Simulation summary

When FePt2Zn [P4/mmm] is calculated with DFT-PBEsol (remark: doubtful), the MCA energy (positive for easy-axis anisotropy) is 0.070 meV per atom and the magnetocrystalline anisotropy energy density (positive for an easy axis) is 0.818 MJ/m³. We ran vdW-DF-cx on TaIrGe [P$\bar{4}$3m] (remark: doubtful: it includes the strain energy of another functional's geometry) and found that its relative energy E$_{rel}$ (reference: F$\bar{4}$3m ordering) is 281.5 meV per atom. We ran DFT-PBEsol on MnFe5Ga2 [I4/mmm] and found that its theoretical density is 8.529 g/cc, its avg. NN distance r$_{NN}$ is 2.454 Å, its lattice parameter along the a axis is 4.193 Å, its c is 10.49 Å and its average distance from the Fe site to the atoms in its nearest-neighbour shell is 2.610 Å. We ran DFT-HSE06 on ScInC$_3$N$_6$ [Cm] and found that its computed band-gap energy is 2.59 eV. We ran DFT-PBEsol on BeZn2Se2Te [P3m1] and found that its lattice parameter along the a axis is 3.984 Å, its c is 9.735 Å, its theoretical density is 5.279 g/cc and its avg. NN distance r$_{NN}$ is 2.364 Å. We ran r²SCAN0 on CaH$_2$ (calcium hydride) [Fm$\bar{3}$m] (-0.5% (001) biaxial strain) and found that its computed min. direct gap is 5.234 eV, its strain energy is 0.330 meV per atom and its mean in-plane stress σ$_∥$ (positive = tensile) is -0.581 GPa. When MgAgAs-type TiPtGe is calculated with DFT-PBEsol, the computed band-gap energy is 0.90 eV. When Ga3Al5PAs7 [Pm] (+1.6% uniaxial strain along [001], other dimensions held) is calculated with DFT-HSE06, the computed band-gap energy is 1.87 eV. When ErZnSn [P6$_3$/mmc] is calculated with MACE-MPA-0 (machine-learned potential), the volume per atom is 22.4 A^3/atom. We ran r²SCAN+D3(BJ) on C$_4$S$_6$ [P2$_1$/c] (-3% biaxial strain in (010), no Poisson relaxation) and found that its harmonic mean of the directional hole effective masses is 1.625 m0. We ran rVV10 on Fe$_3$CoNi$_2$ [C2/m] (in the unit cell of Fe$_3$CoPd$_2$) and found that its computed band-gap energy is 0.00 eV. When NiAg [Pmma] (AFM, alternating (010) planes) is calculated with DFT-r2SCAN, the computed band-gap energy is 0.00 eV.